## Li<sub>4</sub>SrP<sub>2</sub> (R-3m)
HSE06 hybrid DFT results
calculated band-gap energy: 1.6 eV

## calcite-type magnesium carbonate
HSE06 hybrid DFT results
calculated minimum direct band gap: 7.69 eV

## Mn<sub>3</sub>Al (I4/mmm)
PBEsol+DMFT at 600 K with a fixed double counting results
share of the density of states projected onto magnetic ions at the poorer gap edge in dynamical mean-field theory (0 if there is no gap or a wide band sets it): 0.00 %

## Zr3SnO8 (P-43m), (211) surface
r2SCAN meta-GGA results
specific surface energy: 1.4 J/m2

## Ti4C2O (C2/m)
r2SCAN meta-GGA results
net spin moment: 0.0 Bohr magnetons per atom

## Pr<sub>3</sub>Ge<sub>2</sub>Si<sub>2</sub> (Immm), (100) facet
r2SCAN meta-GGA results
specific surface energy: 0.9 J/m2

## ZnBeSi<sub>2</sub>N<sub>4</sub> (Pc)
AFQMC on the volume (with the RPA's size correction) results
AFQMC atomic volume: 9.35 Å³/atom
volume correction ΔV/V from AFQMC: 0.5 %
bulk modulus K calculated with AFQMC: 213 GPa

## Bi2MgTiO6 (R3)
r2SCAN meta-GGA results
K<sub>0</sub>: 99 GPa

## MgVO<sub>3</sub> (Pnma)
r²SCAN+U results
net spin moment: 0.0 Bohr magnetons per atom

## RbCuMnSe2 (I-4m2)
HSE06 hybrid DFT results
calculated band-gap energy: 2.5 eV

## Ti<sub>3</sub>TaN (Pm-3m)
r2SCAN meta-GGA results
mean atomic volume: 14 Å³/atom

## chalcopyrite silver indium disulfide (I-42d), (312) facet
r²SCAN+rVV10 results
specific surface energy: 0.7 J/m2